Calculated properties

1. As-for-S substitution in a freestanding 1T-phase PtS2 monolayer: HSE06 largest stable q (signed) 1 e, minimum stable charge state -1 e
2. gallium-doped SiGe (F-43m) with a dopant concentration of 8.7×10²⁰ atoms/cm³ (3.7% of the silicon replaced), ordered alloy, periodic array of neutral dopants, at the undoped r2SCAN lattice, no spin-orbit coupling: r²SCAN (remark: not checked against measurements) L-valley offset from the conduction band edge in the undoped material 0.421 eV, conduction valley shift (E_L − E_c)_doped − (E_L − E_c)_undoped 0.000 eV
3. amorphous indium-gallium oxide (1:1 In:Ga), O atom (bonded to 2 In and 1 Ga; 3.57 Å from the defect) at interstitial H (charge -1; as a hydroxyl; nearest metals Ga at 2.5 Å, In at 2.6 Å, Ga at 2.8 Å, In at 3.2 Å and In at 3.3 Å): r²SCAN (remark: such values missed their lab check; a learned potential made the glass; metals trap two of the electrons, and in HSE06 such forms are almost never as stable as charge +1) ¹⁷O quadrupole coupling C_Q (eQV_zz/h) 5.88 MHz, EFG tensor asymmetry 0.60
4. amorphous indium gallium zinc oxide with an atomic ratio of In:Ga:Zn = 4:2:3, O atom (bonded to 2 In and 1 Zn; to 3 In and 1 Zn without the defect; 1.51 Å from the defect) at interstitial H (charge +1; as a hydroxyl; nearest metals Zn at 2.2 Å, Zn at 2.6 Å, In at 2.6 Å, In at 2.7 Å and In at 2.8 Å): r²SCAN (remark: such values missed their lab check; a learned potential made the glass) ¹⁷O quadrupole coupling C_Q (eQV_zz/h) 4.07 MHz, EFG tensor asymmetry 0.08
5. aqueous [Ga(C2H4NO2)(H2O)4]²⁺, octahedral, singlet, ligand bound by 1 O on N and 1 carbonyl O, protonated at amide N; ligand, in any protonation state: acetohydroxamate: B3LYP-D4/C-PCM with no outer waters bond length from Ga to the ligand's O on N 1.932 Å, bond length from Ga to the ligand's carbonyl O 1.969 Å, shortest gallium–water bond length 2.006 Å, length of the longest gallium–water bond 2.043 Å
6. tetragonal FeSi2 (space group P4/mmm), randomly distributed Fe vacancies, 6.2 per 100 lattice sites, or 19% of the Fe sites: PBEsol crystal density 4.70 g/cm³, ΔV/V_0 vs. the defect-free crystal with equal site count (uncertainty ≥ 0.5 percentage points) -2.0 %
7. benzene adsorbed on α-quartz SiO2(0001) with 9.7 geminal silanols per nm², coverage 0.70 per nm², intact: r2SCAN+rVV10 (remark: this method missed its lab check) binding energy to the surface (negative if bound) -0.36 eV
8. (111) face of bare copper, ordered monolayer of the phosphonic acid C10H6F17O3P (R-PO(OH)2 → RPO3H* + ½ H2, R = 1H,1H,2H,2H-perfluorodecyl), 3.04 molecules per nm², 1 per cell: BEEF-vdW on rev-vdW-DF2 geometries (remark: not checked against measurements) reaction energy per molecule relative to the uncoated surface and gas-phase molecules (negative = favorable) -1.65 eV, work function of the bare surface 4.98 eV
9. gas-phase dissociative electron attachment e⁻ + GaHMeCl → GaHMe⁻ + Cl: r2SCAN-D4//ωB97X-D3(BJ) (remark: not checked against measurements) thermochemical threshold at 0 K 3.68 eV
10. 2H-WSe2 (space group P6_3/mmc), B_i defect: r2SCAN+rVV10 with HSE06 band edges (remark: a lower state may be missing; a charge may not be stable) zero-phonon line for hole capture in charge state -1 0.82 eV, reorganization energy for hole capture by the q = -1 defect 0.24 eV, average phonon energy for hole capture in charge state -1 55 meV, classical activation barrier to radiationless hole capture at a centre of charge -1 0.36 eV, free-to-bound emission linewidth at 300 K (hole capture in charge state -1) 0.30 eV
11. amorphous Ga-Zn oxide (Ga:Zn = 5:1), Ga atom (neighbours O at 1.84, 1.86, 1.86 and 1.86 Å; nearest metal Ga at 2.75 Å; 4.21 Å from the defect) at an O vacancy holding one H (charge 0; as H on metal; the missing O was bonded to 3 Ga; nearest metals Ga at 1.6 Å, Ga at 1.7 Å, Ga at 1.9 Å, Zn at 3.2 Å and Ga at 3.3 Å): r²SCAN (remark: not checked against measurements; a learned potential made the glass; this method's Ga and In couplings were 30 to 70% too small in two measured radicals; the isotropic part lacks core polarization; this form is never the stable one in HSE06) ⁶⁹Ga Fermi-contact hyperfine constant 71.6 MHz, ⁶⁹Ga principal hyperfine coupling (smallest in magnitude) 69.3 MHz, principal ⁶⁹Ga hyperfine coupling constant of intermediate magnitude 69.5 MHz, largest-magnitude principal value of the ⁶⁹Ga hyperfine tensor 75.8 MHz
12. beta-Si3N4, Pb_Si defect, net spin 1 μB at charge -1 and 0 μB at charge -2: HISS (remark: one charge is never the lowest (negative U); it has rearranged away from the named sites; one vibration describes it poorly; such values missed their lab check) S_HR in charge state -1, from the geometry of charge state -2 61, effective phonon energy ħΩ in charge state -1, along the -1/-2 configuration coordinate 20 meV, S_HR in charge state -2, from the geometry of charge state -1 180, effective phonon energy ħΩ in charge state -2, along the -1/-2 configuration coordinate 15 meV, free-to-bound emission linewidth at 0 K (hole capture in charge state -2) 0.41 eV
13. V_O+H complex in a-GaZnO with Ga:Zn = 1:2, Fermi level at the conduction band minimum, against ½O2 and ½H2: r²SCAN (remark: a learned potential made the glass; not checked against measurements; some of its traps are shallow in r2SCAN, and may ionise in a larger cell) site-to-site variation (standard deviation) of ΔH_f for the defect with charge -1 0.43 eV
14. reaction MoCp(CO)2* → MoCp(CO)* + CO* on Mo(110): harmonic transition-state theory on r2SCAN+rVV10//rev-vdW-DF2 (remark: the same calculation in rev-vdW-DF2 missed its lab check on barriers) log10(k_f/s⁻¹) at 200 °C 2.9, log10(k_f/s⁻¹) at 300 °C 4.7, log10(k_f/s⁻¹) at 400 °C 5.9
15. ZnO, V_O–V_O, charge +1, spin 1/2, about C1 symmetry, nucleus: O with 4 Zn at 1.93 to 2.00 Å, 3.8 Å from the atom with the most spin: HSE06 (remark: this charge is never the stable one) isotropic hyperfine interaction with the oxygen-17 nucleus -18.1 MHz, b(¹⁷O) in A∥ = a + 2b -3.53 MHz, C_Q(¹⁷O) -0.84 MHz, asymmetry parameter of the electric-field-gradient (EFG) tensor 0.26, spin-up minus spin-down electron count in the atom's Voronoi cell 0.024 electrons, N_s↑ − N_s↓ in the atom's PAW sphere 0.002 electrons
16. one HF molecule on freestanding O-doped porous graphene (pore of one missing six-atom ring, 6 substitutional O atoms at the rim): HSE06-D3(BJ) on r2SCAN+rVV10 geometries (remark: r2SCAN+rVV10 missed its lab check on the few such cases measured; partly strain, at r2SCAN+rVV10's lattice constant; only a gas that has settled in a well meets a barrier) energy of the penetration transition state with respect to the free gas -0.081 eV
17. a-InGaZnO4 at a low density of 5.24 g/cm³, O atom (neighbours Ga at 1.82 Å (which has 3 O), Zn at 1.86 Å (3 O), In at 2.24 Å (5 O); 2.65 Å from the defect) at an O vacancy holding one H (charge +1; as H on metal; the missing O was bonded to 2 Ga and 2 Zn; nearest metals Ga at 1.8 Å, Ga at 1.9 Å, Zn at 2.6 Å, Zn at 3.3 Å and Zn at 3.6 Å): LAK on r2SCAN geometries (remark: such values missed their lab check; a learned potential made the glass) ¹⁷O quadrupole coupling C_Q (eQV_zz/h) 5.33 MHz, EFG tensor asymmetry 0.67
18. a-SiOCN (11 at.% H, Si40O40N18C10H14 supercell), reaction Si-O + NH3 → Si-NH2 + H-O of one molecule with one Si-O bond, lowest found in a search over such bonds: r2SCAN on r2SCAN+rVV10 geometries (remark: the same calculation in r2SCAN+rVV10 missed its lab check on reaction energies; the glass is a bond-switching model) product-state energy with the free molecule plus empty glass as the zero of energy (negative = more stable) -0.72 eV
19. gaseous ReO3H⁺, doublet, rearranged, cation of: hydridotrioxorhenium: ωB97X-D3(BJ) Re Hirshfeld charge 1.17 e, lowest net atomic charge on O from Hirshfeld population analysis -0.19 e, most positive Hirshfeld charge on a single O atom -0.13 e, H Hirshfeld charge 0.28 e, Hirshfeld ρ_s(Re) 0.91, minimum Hirshfeld atomic spin population ρ_s(O) 0.02
20. H atom transfer from adsorbed CH3CH to the Si-terminated (112) surface of tetragonal WSi2, leaving CH2CH*: harmonic transition-state theory on optB88-vdW//rev-vdW-DF2 (remark: the same calculation in rev-vdW-DF2 missed its lab check on barriers) common logarithm of the rate constant of the back reaction in s⁻¹ per site, at 300 °C and unit coverages 3.2
21. gas-phase reaction Mg(iPr)2 → MgH(iPr) + propene: transition-state theory on PBE0-D3(BJ) (remark: not checked against measurements) base-10 logarithm of the high-pressure limiting rate constant (in s⁻¹) at 200 °C -0.8, base-10 logarithm of the high-pressure limiting rate constant (in s⁻¹) at 300 °C 1.7, base-10 logarithm of the high-pressure limiting rate constant (in s⁻¹) at 400 °C 3.4
22. gaseous RhF2Cl, name: chlorodifluororhodium: PBE0-D3(BJ)//ωB97X-D3(BJ) (remark: not checked against measurements) vertical IP 10.89 eV, adiabatic ionization potential 10.82 eV, EA (vertical) 3.15 eV
23. amorphous In-Ga-Zn oxide (In:Ga:Zn = 2:3:1), Ga atom (neighbours O at 1.81, 1.86, 1.86 and 1.88 Å; nearest metal In at 3.02 Å; 4.84 Å from the defect) at an O vacancy holding two H (charge +1; as H2; the missing O was bonded to 1 In, 2 Ga and 1 Zn; nearest metals Ga at 2.1 Å, Ga at 2.3 Å, In at 2.4 Å, Zn at 2.8 Å and Ga at 3.4 Å): HSE06 on r2SCAN geometries (remark: a learned potential made the glass; this form is never the stable one in HSE06) N_s↑ − N_s↓ in the atom's PAW sphere 0.004 electrons, p-projected spin density integrated over the atomic PAW sphere 0.005 electrons, atomic d spin population ρ_d within the PAW radius 0.001 electrons
24. amorphous Al2O3 with 7.2 OH per nm², reaction Mo(CO)6 → Mo(CO)5* + CO at a full inhibitor layer of hexanethiol (bound by HexSH + OH* → C6H13S* + H2O; 4.5 per nm²), 1.11 nm² cell, gas at 10 Pa: transition-state theory on HSE06-D3(BJ)//r2SCAN+rVV10 (remark: not checked against measurements; from a constrained structure, not a true saddle; one patch of a glass that a learned potential made; the slab has a lower form; with estimated vibrations) log10 of the rate constant from the adsorbed state in s⁻¹ at 250 °C -39.2